Simulation summary

metathesis reaction TaI<sub>5</sub> + SiH(CH<sub>3</sub>)<sub>3</sub> → TaHI<sub>4</sub> + SiI(CH<sub>3</sub>)<sub>3</sub> in the gas phase by ωB97X-D3(BJ) => reacting Ta-I bond length in reactant 1 2.61 angstrom, Ta–I Mayer bond order in the first reactant (reacting bond) 1.26, Hirshfeld charge q_Ta in reactant 1 0.34 e, internuclear distance of the reacting Si–H bond in the second reactant 1.49 angstrom, Mayer bond order (MBO) of the reactive Si–H bond in the second reactant 0.94, Hirshfeld charge at the Si center of the second reactant 0.36 e